Simulation summary

[TASK on r²SCAN geometries] Se-substituted SnO2 (P42/mnm, O-site dopant fraction x = 2.08%, N_Se = 1.1×10²¹ cm⁻³), periodic array of neutral dopants, at the undoped r2SCAN lattice, site symmetry m, no spin-orbit coupling (remark: not checked against measurements; another form is close in energy, and other methods may prefer it): calculated mean energy of the lowest Se p level in the gap (above the valence band edge) = 0.330 eV, calculated bottom of the lowest Se p level in the gap (above the valence band edge) = 0.31 eV, calculated top of the lowest Se p level in the gap (above the valence band edge) = 0.37 eV, filling of the lowest Se p level in the gap = 100 %, share on Se of the lowest Se p level in the gap = 26 %
[a collision-limit estimate on ωB97M-V//PBE0-D3(BJ)] gas-phase reaction Ti(NCO)4 → Ti(NCO)3 + NCO (remark: not checked against measurements; unsure, as CCSD(T) disagrees): common logarithm of an upper bound on the high-pressure-limit rate constant in s⁻¹ at 200 °C = -22.2, common logarithm of an upper bound on the high-pressure-limit rate constant in s⁻¹ at 300 °C = -14.9, common logarithm of an upper bound on the high-pressure-limit rate constant in s⁻¹ at 400 °C = -9.8